Computed values

- trigonal ordered Ga0.5Al0.5N (P3m1, No. 156), P3m1 ordering, 17% unlike pairs: DFT (r2SCAN) (remark: doubtful: it includes the strain energy of another functional's geometry) energy relative to the P3m1 order with 33% unlike pairs 0.013 meV/atom
- trigonal Ga2AlN3 (P3m1, No. 156), P3m1 ordering, 17% unlike pairs: r²SCAN+rVV10 (remark: doubtful: it includes the strain energy of another functional's geometry) energy relative to the P3m1 order with 33% unlike pairs -0.683 meV/atom